| formula | symmetry | system | method | remark | result |
|---|---|---|---|---|---|
| otherwise H-covered Si(001)-2×1 | - | band of the Ge-H stretch of GeH2 bonded to two Si (the higher in wavenumber of 2 such; one mode per cell) at the reacting site before the step Cl* + H* → HCl(g) (with one atom from each of two neighbouring top atoms that aren't dimerised (SiH-Cl and GeH-H); each site atom also has an outer H), 2.4 nm² cell | r2SCAN+rVV10 | - | mean length of the bonds involved in the stretch 1.527 angstrom; Cartesian IFC between the bonded atoms in the bond direction 15.9 eV/Å² |
| amorphous InGaZnO4 of low density (5.24 g/cm³) | - | In atom (neighbours O at 2.02, 2.06, 2.14, 2.18 and 2.31 Å; nearest metal Ga at 3.02 Å; 4.73 Å from the defect) at an O vacancy (charge +1; the missing O was bonded to 2 Ga and 1 Zn; nearest metals Ga at 1.8 Å, Zn at 2.1 Å, Ga at 2.7 Å, Zn at 3.1 Å and Zn at 3.6 Å) | r2SCAN | a learned potential made the glass; this form is never the stable one in HSE06 | atomic s spin population ρ_s in the PAW sphere 0.002 electrons; p component of the local spin magnetization in the PAW sphere 0.001 electrons; l = 2 spin population in the atom's PAW augmentation sphere 0.001 electrons |
| α-cristobalite SiO2(101) with 4.9 OCH3 per nm² | - | - | HSE06//r2SCAN+rVV10 | a thin slab's edges, which may be those of its other face | valence band edge position vs. vacuum -7.56 eV |
| Ir | Fm-3m | strained along the (100) plane normal, no lateral cell relaxation | r2SCAN | past the first instability in r2SCAN | stiffness of the softest long-wavelength acoustic mode at a tensile strain of 12% 104.4 GPa; stiffness of the softest long-wavelength acoustic mode at a tensile strain of 18% 31.7 GPa |
| TiF4 + Al(CH3)3 → Ti(CH3)F3 + Al(CH3)2F (gas-phase ligand exchange) | - | - | transition-state theory with Eckart tunneling on ωB97M-V//ωB97X-D3(BJ) | not checked against measurements; overstated, as the saddle lies below the reactants | common logarithm of the limiting high-pressure reaction probability per collision at 100 °C 0.0; common logarithm of the limiting high-pressure reaction probability per collision at 200 °C -0.2; common logarithm of the limiting high-pressure reaction probability per collision at 300 °C -0.7; common logarithm of the limiting high-pressure reaction probability per collision at 400 °C -1.2 |
| reaction Ti(N(CH3)2)4(g) + 3/2 [AlCl3]2(g) + 5/2 H2(g) → Al3Ti(s) + 4 CH3NCH2(g) + 9 HCl(g) | - | - | optB88-vdW//rev-vdW-DF2 | this method missed its lab check, putting depositions too far uphill | E_elec(products) − E_elec(reactants) 16.92 eV; Δ_rG at 200 °C, p_i = 1 bar for every gas 10.72 eV; Δ_rG at 300 °C, p_i = 1 bar for every gas 9.58 eV; Δ_rG at 400 °C, p_i = 1 bar for every gas 8.44 eV |
| interstitial H in amorphous In-Ga-O with an In/Ga atomic ratio of 1/1 | - | N = 180 atoms, sample 4, E_F − E_CBM = 0, with respect to ½H2 | HISS | a learned potential made the glass; not checked against measurements | minimum formation energy among the sites for charge +1 -0.84 eV; formation energy of the charge -1 defect at its most stable site, with only hydrides counted in the -1 state 0.29 eV |
| amorphous In-Ga-Zn oxide (In:Ga:Zn = 1:4:1) | - | Ga atom (bonded to 4 O; 2.93 Å from the defect) at an O vacancy holding two H (charge 0; as two H on metals; the missing O was bonded to 1 In and 2 Ga; nearest metals Ga at 2.1 Å, Ga at 2.4 Å, In at 2.5 Å, Ga at 2.9 Å and Ga at 3.3 Å) | r2SCAN | not checked against measurements; a learned potential made the glass; with the core hole its sign may differ | Ga 1s BE shift (initial state only) vs. mean Ga BE of the defect-free film -0.06 eV; Ga 1s binding energy shift without final-state effects, relative to the same atom in the absence of the defect -0.05 eV |